Calculated properties

Q: What does r2SCAN+rVV10 shifted to the HSE06 gap give for C₁₀H₈N₄I₄ in P-1?
A: The n (λ = 589 nm, E at 27° to b) is 1.76, the refractive index (589 nm, 21° from c) is 2.04 and the index of refraction at 589 nm along a principal axis tilted 36° from a is 3.39.

Task: estimate the r2SCAN+U+rVV10 shifted to the HSE06 gap result for Rb2VCl4F in P4/mmm.
Answer: refractive index for 589 nm light polarised normal to the c axis 1.69 and n (E ∥ c, λ = 589 nm) 1.59